DFT results

| Crystal | System | Functional | Remark | Result |
|---|---|---|---|---|
| amorphous HfO2 with 6.7 OH/nm² | diethylzinc adsorbed on a full inhibitor layer of butanethiol (bound by BuSH + OH* → C4H9S* + H2O; 3.3 per nm²), in-plane cell area 1.19 nm² | transition-state theory on r2SCAN+rVV10 | not checked against measurements; one patch of a glass that a learned potential made; with estimated vibrations | Arrhenius parameter Ea of molecular desorption at 250 °C 0.67 eV; base-10 logarithm of the Arrhenius A factor for non-dissociative desorption in s⁻¹ at 250 °C 18.4; log10 of the molecular desorption rate constant in s⁻¹ at 150 °C 10.4; log10 of the molecular desorption rate constant in s⁻¹ at 250 °C 12.0; log10 of the molecular desorption rate constant in s⁻¹ at 350 °C 13.0 |
| clean W(110) | tris(dimethylamino)silane adsorbed on a full inhibitor layer of aniline (bound by aniline → C6H6N* + ½ H2; 2.7 per nm²), in-plane cell area 1.48 nm² | r2SCAN+rVV10 | - | shortest distance from the molecule's Si to an inhibitor's H 2.94 angstrom; height of the precursor Si atom above the topmost heavy atom of the undisturbed layer 0.6 angstrom; sum of the Bader net atomic charges over the adsorbed molecule 0.00 e |
| clean Ru(0001) | bis(ethylcyclopentadienyl)ruthenium adsorbed on a full inhibitor layer of 1-hexene (bound by BuCHCH2 → C6H11* + ½ H2; 4.4 per nm²), 1.57 nm² supercell, gas pressure 10 Pa | transition-state theory on optB88-vdW//r2SCAN+rVV10 | not checked against measurements; with estimated vibrations | log₁₀ of the equilibrium fractional surface coverage of the undissociated molecule at 250 °C, reactions excluded -6.1 |
| bare (100) face of TiN | reaction TiBr4 → TiBr3* + Br* at a full inhibitor layer of butanethiol (bound by BuSH → C4H9S* + ½ H2; 5.6 per nm²), less one molecule per cell,, 1.78 nm² supercell, gas pressure 10 Pa | transition-state theory on r2SCAN+rVV10 | not checked against measurements; an unconfirmed saddle; other bonds change too; the inhibitors move aside, over an unknown barrier; the product can fall back, so it assumes a further step that takes 1 s; the reference layer relaxed to a lower form; with estimated vibrations | log10 of the site-normalised net rate (s⁻¹) at 250 °C, parallel reactions not considered -7.2; log10 of the site-normalised net rate (s⁻¹) at 400 °C, parallel reactions not considered -8.5; log10 of the site-normalised net rate (s⁻¹) at 550 °C, parallel reactions not considered -9.3 |
| methyl-terminated amorphous SiO2 with residual OH (2.8 Si-CH3 and 1.4 OH per nm²), a model of SiOCH | bis(1-dimethylamino-2-propoxo)copper adsorbed on a full inhibitor layer of (dimethylamino)trimethylsilane (bound by SiMe3(NMe2) + H* → SiC3H9* + C2H7N; 0.7 per nm²), 1.45 nm² supercell, gas pressure 10 Pa | transition-state theory on HSE06-D3(BJ)//r2SCAN+rVV10 | not checked against measurements; one patch of a glass that a learned potential made; the slab may have a lower form; with estimated vibrations | log₁₀ of the equilibrium fractional surface coverage of the undissociated molecule at 250 °C, reactions excluded -6.5 |
| clean Cu(111) | reaction Ru(tmm)(CO)3 → Ru(CO)3* + tmm* (Ru(tmm)(CO)3 = tricarbonyl(trimethylenemethane)ruthenium) at a full inhibitor layer of 2,2,6,6-tetramethyl-3,5-heptanedione (enol) (bound by Hthd → C11H19O2* + ½ H2; 1.3 per nm²), in-plane cell area 1.48 nm² | rev-vdW-DF2//r2SCAN+rVV10 | not checked against measurements; a higher saddle may lie on the way; from a constrained structure, not a true saddle; the inhibitors move aside, over an unknown barrier; the top may be a constrained point on the way into the layer | transition-state level, with the zero of energy at the separated reactants 0.39 eV; TS energy on the inhibited surface relative to that on the uninhibited surface, each at its best site 0.39 eV |